Simulation summary

r2SCAN predicts that Ta₂Zr₂SiGe in Imma (+2% biaxial strain in the (001) plane, other dimensions held) (remark: without LO-TO splitting) has a highest optical phonon frequency at Γ of 331 cm-1.
r²SCAN+D3(BJ) gives TaLaBa₂O₆ in C2/m (-3% biaxial strain in the (001) plane) a computed E_gap of 4.0 eV.